First-principles data

Crystal	Case	Theory	Remark	Ground-state charge for an electron chemical potential at the VBM of monolayer WS2 [e]	Equilibrium charge state (EF at the 1L-WS2 CBM) [e]
O vacancy near the interface of a-HfO2 on ML WS2	within a-HfO2, 3.2 Å beyond interface 1, first shell of 3 Hf	HISS	one site in one model; shallow levels aren't counted; a lower structure may be missing	2	1